crystal	space group	case	functional	remark	result
HORb	Cmcm	ε_biax = +1% in the (001) plane	revPBE	doubtful: it relaxed to a cell whose proportions differ from the given one's by over 8%	computed minimum vertical band gap 2.793 eV
BeCo2Ti	Fm-3m	-	LDA	doubtful	mean density of states in a window of roughly ±0.2 eV centred on EF 0.178 states/eV per atom
MoPt2Si3	Pmc21	ε_biax = +2% in the (001) plane	PET-OMAD-S (machine-learned potential)	-	strain energy per atom 13.28 meV/atom; average in-plane stress (tensile positive) 7.108 GPa
Cs2NaBiF6	P4/mmm	-	PBEsol	-	lattice constant a 4.561 angstrom; c 9.566 angstrom; mass density 5.104 g cm⁻³; nearest-neighbor distance averaged over all atoms 2.391 angstrom